DFT results

crystal, case, theory, length of the new Si-Si bond in the product (shorter of two) [Å], length of the new Si-Si bond in the product (longer of two) [Å]
otherwise chlorine-covered silicon (001)-(2×1) surface, "reaction SiH2(g) → SiH2* (addition to dangling bonds; the Si atom bridges the two sites) at the two atoms of one dimer (bare Si and bare Si), 2.36 nm² slab cell", r2SCAN+rVV10, 2.32, 2.32